Computed values

## AuAg12Sn3 (space group Amm2), Ga substituting for Sn (site 1 of 2), 1 in 6
WC results
density of states within about 0.4 eV of the Fermi level: 0.292 states/eV per atom

## intermetallic PtAu₅Cu₆ (space group Immm)
DFT-HSE06 results
density of states within about 0.4 eV of the Fermi level: 0.195 states/eV per atom